Simulation summary

| Formula | Symmetry | Case | Method | Remark | Result | lab value |
|---|---|---|---|---|---|---|
| FeOs | P4/nmm | - | r2SCAN with spin-orbit coupling, self-consistent | - | magnetic anisotropy constant K (r²SCAN, self-consistent) -10.82 MJ/m³; magnetocrystalline anisotropy energy (MAE) per magnetic atom from self-consistent r²SCAN calculations -1.764 meV | - |
| CsGaTe2 | I-42d | - | HSE06 hybrid DFT | - | formation energy from the elements -0.8 eV atom⁻¹ | - |
| Mo2Mn3Si | P63/mmc | - | r2SCAN+rVV10 | - | formation energy from the elements -0.2 eV atom⁻¹ | - |
| F8SeTi | P-1 | - | r2SCAN+rVV10 | - | formation energy from the elements -2.7 eV atom⁻¹ | - |
| FeMn2O6Ru | R3 | - | r2SCAN+U | - | bulk elastic modulus 161 GPa | - |
| Be3Te13Zn10 | R3 | - | HSE06 hybrid DFT | - | calculated smallest direct gap 2.74 eV; bandgap calculated with spin–orbit coupling (SOC) 2.43 eV | - |
| Ge5Sn3 | P21/m | - | r2SCAN meta-GGA | - | mean atomic volume 27 Å³/atom | - |
| Co2O7V2 | Fdd2 | - | r2SCAN+U | - | shear modulus G 28 GPa; elastic modulus 75 GPa | - |
| LuSbO4 | P21/c | no spin | r2SCAN meta-GGA | - | mean atomic volume 12 Å³/atom | - |
| Li8Mn3O15Sn4 | Cm | double counting: following, kelvin: 600 | r2SCAN+DMFT at 600 K, paramagnetic | - | band gap of the paramagnetic state from DMFT 2.5 eV; maximum persistent local magnetic moment along one axis in the paramagnetic state (DMFT) 4.76 μB; largest equal-time local moment ⟨m_z²⟩^(1/2) from dynamical mean-field theory (DMFT) 4.78 μB | - |
| AlAsO4Sn | R3m | - | r2SCAN+rVV10 | - | crystal density 4.09 g/cm^3; decomposition energy (negative if stable) 380 meV atom⁻¹; atomization energy per atom 4.91 eV atom⁻¹ | - |
| AlBi3Cu3In | P4/nmm | - | r2SCAN+rVV10 | - | formation energy from the elements 0.1 eV atom⁻¹ | - |
| N2WZr | Pnma | (102) slab | r2SCAN meta-GGA | - | γ_surf 2.2 J m-2 | - |
| AuGeSb | P213 | - | r2SCAN+D4 | - | shear modulus G 36 GPa; elastic modulus 95 GPa | - |
| CoS4Ta | Cm | - | r2SCAN+rVV10 | - | crystal density 5.55 g/cm^3; atomization energy per atom 5.10 eV atom⁻¹ | - |
| Cu4MoO5 | Cm | - | r2SCAN meta-GGA | - | magnetization M 0.0 Bohr magnetons per atom | - |
| Co5Y | P6/mmm | - | r2SCAN meta-GGA | - | magnetization μ_0M (r2SCAN) 1.11 T; self-consistent r2SCAN anisotropy field 15.3 T; upper bound on (BH)_max from self-consistent r2SCAN 247 kJ/m³; hardness parameter κ from self-consistent r2SCAN calculations 2.62 | - |
| BNiO2 | I-42d | double counting: following, bands: r2scan, kelvin: 600 | r2SCAN+DMFT at 600 K | - | proportion of the DMFT states at the poorer bandgap edge belonging to one kind of magnetic ion 0.00 % | - |
| wurtzite-derived Mg2N3Sb | - | - | HSE06 hybrid DFT | - | calculated energy gap 2.7 eV | - |
| AlGdO2 | P21/m | - | r2SCAN meta-GGA | - | calculated energy gap 0.0 eV | - |
| AlMoS5Zr | P3 | - | r2SCAN+rVV10 | - | mean atomic volume 20 Å³/atom | - |
| As2Ba2Ni | Cmce | - | r2SCAN meta-GGA | - | formation energy from the elements -1.0 eV atom⁻¹ | - |
| chalcopyrite AlCuSe2 | - | light: 450, lifetime: 1, gap: HSE06, bands: semilocal, shift: 0.34 | HSE06, with r2SCAN's spin-orbit correction and a shift set by hand | with an input set by hand | calculated energy gap of the cell's light-absorbing material 2.65 eV | band gap 2.6 eV |
| AlO4V | Cmcm | (010) slab | r2SCAN meta-GGA | - | γ_surf 0.7 J m-2 | - |
| F8GeHf | Pmma | - | PET-MAD, harmonic, on a structure that the potential relaxed and DFT didn't | - | frequency of the softest zone-centre optic mode with a machine-learning interatomic potential (negative when imaginary) 35 cm^-1; maximum phonon frequency at Γ from a machine-learned interatomic potential (no NAC) 796 cm^-1; minimum phonon frequency over cell-doubling q-points with a machine-learned interatomic potential (negative values denote imaginary frequencies) -46 cm^-1; most negative phonon frequency (MLIP, 0 if no imaginary modes) -46 cm^-1; MLIP maximum phonon frequency 809 cm^-1 | - |
| Cu2GaInS4 | I-42m | - | HSE06 hybrid DFT | - | calculated smallest direct gap 1.43 eV; bandgap calculated with spin–orbit coupling (SOC) 1.42 eV | - |
| AgCrCsFeO9V2 | P21/m | - | r2SCAN+U | the magnetic order is undecided | magnetization M 0.1 Bohr magnetons per atom | - |
| ClCrS | I41/a | (100) slab | r2SCAN+rVV10 | - | γ_surf 0.7 J m-2 | - |
| high cristobalite (O2Si) | - | - | the RPA on the bulk modulus (on r2SCAN's orbitals) | - | random phase approximation (RPA) bulk modulus B 156 GPa | O2Si (amorphous, fused silica): bulk modulus 36.6 GPa |
| P4S5 | P212121 | - | r2SCAN+rVV10 | - | crystal density 1.97 g/cm^3; decomposition energy (negative if stable) 58 meV atom⁻¹; atomization energy per atom 3.43 eV atom⁻¹ | P4S5 (P21): density 2.15 g/cm³ (single crystal, from X-ray data, X-ray Weissenberg) |
| YAu3S3 | C2/c | - | r2SCAN+rVV10 | - | calculated energy gap 1.8 eV | - |
| BeCo2 | I4/mcm | (211) slab | r2SCAN meta-GGA | - | E_vac − EF 4.7 eV | - |